Simulation summary

Pd6Cu7 [P63/mmc]
functional: r2SCAN
heat of formation: -0.09 eV per atom

tetragonal MnAs2O4 [P42/mbc]
functional: r2SCAN
heat of formation: -1.48 eV per atom

SrTi2H6 [P21/m]
functional: r2SCAN
heat of formation: -0.53 eV per atom

triclinic CoMoF7 [P-1]
functional: r²SCAN+U+rVV10
heat of formation: -2.48 eV per atom

tetragonal Ni2Sc2Te5 [P4/mmm]
functional: r²SCAN+rVV10
heat of formation: -0.64 eV per atom

trigonal Ag2HfVO5 [P-3]
functional: r²SCAN+U
heat of formation: -2.19 eV per atom

rhombohedral ScTi3Sb4 [R-3m]
functional: r²SCAN+rVV10
heat of formation: -0.68 eV per atom

orthorhombic BiPO4 (bismuth orthophosphate) [Cmcm]
functional: r2SCAN
heat of formation: -2.02 eV per atom
measured: BiPO4 (monoclinic, P21/c): formation enthalpy -1173 kJ/mol

orthorhombic Co2Al2Si [Pbcn], spin-restricted
functional: r2SCAN
heat of formation: -0.31 eV per atom

monoclinic Cs2NiFeO4 [C2]
functional: r²SCAN+U
heat of formation: -1.47 eV per atom

tetragonal CuSnOF7 [P4mm]
functional: r²SCAN+rVV10
heat of formation: -1.78 eV per atom

monoclinic LaScC2 [C2/m]
functional: r²SCAN+rVV10
heat of formation: -0.33 eV per atom

orthorhombic LiFeSeS [Pna21]
functional: r²SCAN+rVV10
heat of formation: -0.85 eV per atom

orthorhombic Ag2InAs [Pmm2]
functional: r²SCAN+rVV10
heat of formation: -0.05 eV per atom

monoclinic SrScO2 [P21/m]
functional: r²SCAN+rVV10
heat of formation: -3.17 eV per atom

triclinic KOsBeH7 [P1]
functional: r2SCAN
heat of formation: -0.24 eV per atom